Computed values

Task: estimate the LDA (VWN) result for orthorhombic B4 Nb3 [Immm, no. 71].
Answer: DOS within ~0.2 eV of EF 0.297 states/eV per atom

Q: What does DFT (r2SCAN) give for orthorhombic Al2 Cu3 Mn1 [Cmmm, no. 65] (at 8 GPa)?
A: The DOS within ~0.2 eV of EF is 0.442 states/eV per atom, the spin polarisation near the Fermi level is -41.31 % and the largest local spin magnetic moment μ_spin is 3.205 μ_B.

Q: What does DFT (PBEsol) give for monoclinic Mo1 Ti1 [C2/m, no. 12]?
A: The DOS within ~0.2 eV of EF is 1.262 states/eV per atom, the shear modulus (VRH average) is 45.52 GPa, the Hill Young's modulus EH is 126.0 GPa, the Poisson's ratio (Voigt–Reuss–Hill average) is 0.385, the polycrystalline longitudinal elastic wave velocity vl is 5.613 km/s and the polycrystalline transverse sound velocity is 2.431 km/s.

Task: estimate the GFN1-xTB (tight binding) result for rhombohedral C1 Ge6 Si3 [R3m, no. 160] (+1.2% biaxial strain in the (0001) plane).
Answer: DOS within ~0.2 eV of EF 0.100 states/eV per atom

Task: estimate the r²SCAN+rVV10 result for trigonal C1 Mo2 N3 Nb2 [P3m1, no. 156] (-1.2% uniaxial strain along [0001]).
Answer: DOS within ~0.2 eV of EF 0.385 states/eV per atom

Q: What does optB88-vdW give for RuNiCu [Imm2] (+0.8% uniaxial strain along [010])?
A: The DOS within ~0.2 eV of EF is 1.590 states/eV per atom, the Fermi velocity averaged over the Fermi surface is 1.980 10⁵ m/s, the strain-induced change in total energy is 0.360 meV per atom and the axial stress under uniaxial loading (tensile positive) is 0.759 GPa.

Task: estimate the DFT (r2SCAN) result for monoclinic Co1 Ni2 Pd1 Si4 [Pm, no. 6] (+3% biaxial strain in the (001) plane).
Answer: DOS within ~0.2 eV of EF 0.266 states/eV per atom and average in-plane normal stress (+ tensile, − compressive) 8.181 GPa

Q: What does DFT (r2SCAN) give for monoclinic Al1 Mo4 W1 [C2/m, no. 12] (+2% biaxial strain in the (001) plane)?
A: The DOS within ~0.2 eV of EF is 0.550 states/eV per atom, the strain-induced change in total energy is 16.45 meV per atom and the average in-plane normal stress (+ tensile, − compressive) is 8.147 GPa.

Task: estimate the DFT (LDA) result for orthorhombic Fe1 Sc2 Ta1 [Imm2, no. 44].
Answer: DOS within ~0.2 eV of EF 0.664 states/eV per atom and Fermi velocity averaged over the Fermi surface 3.145 10⁵ m/s

Task: estimate the DFT (PBEsol) result for trigonal Al1 Cu2 Fe1 O4 [P-3m1, no. 164] (+3% biaxial strain in the (10-10) plane).
Answer: DOS within ~0.2 eV of EF 0.344 states/eV per atom, spin polarisation near the Fermi level -99.33 %, largest local spin magnetic moment μ_spin 1.007 μ_B and average in-plane normal stress (+ tensile, − compressive) 11.48 GPa

Q: What does r²SCAN-L give for rhombohedral Mn1 S2 Te1 [R-3m, no. 166] (-1% biaxial strain in the (0001) plane)?
A: The DOS within ~0.2 eV of EF is 0.692 states/eV per atom, the Fermi velocity averaged over the Fermi surface is 3.892 10⁵ m/s, the spin polarisation near the Fermi level is -40.44 % and the largest local spin magnetic moment μ_spin is 2.105 μ_B.

Task: estimate the LAK result for tetragonal ordered PdS0.5Se0.5 [P-4m2, no. 115].
Answer: DOS within ~0.2 eV of EF 0.195 states/eV per atom and Fermi velocity averaged over the Fermi surface 1.833 10⁵ m/s